[r²SCAN] Y5Ir2O12 [C2/m], (100) surface, ending in 2 Y over 2 O: local magnetic moment of the topmost Ir atoms = 0.57 μ_B
[r²SCAN with HSE06 band edges] orthorhombic silver aluminium oxide, silver vacancy (remark: further charges may be stable): ZPL position for electron capture by a center of charge 0 = 1.19 eV, E_rel (e⁻ capture at q = 0) = 1.03 eV, mean energy of the phonons coupled to electron capture by a center of charge 0 = 53 meV, lower-bound Huang-Rhys factor for capture of an electron by the defect with charge 0 = 19.3, classical NMP barrier (e⁻ capture, initial charge state 0) = 0.01 eV